An In atom (with a share of the trapped electrons; neighbours O at 2.07, 2.19 and 2.23 Å; nearest metal In at 2.93 Å; 2.23 Å from the defect) at an O vacancy holding one H (charge -1; as H on metal; the missing O was bonded to 3 In and 1 Ga; nearest metals Ga at 2.0 Å, In at 2.2 Å, In at 2.3 Å, In at 2.7 Å and In at 3.0 Å) in a-InGaZnO4 at a low density of 5.53 g/cm³ was studied in HSE06 on r2SCAN geometries (remark: such values missed their lab check, which had only other elements; a learned potential made the glass; metals trap two of the electrons, and in HSE06 such forms are almost never as stable as charge +1), where its quadrupole coupling C_Q of ¹¹⁵In equals -402 MHz and its field-gradient asymmetry η equals 0.37.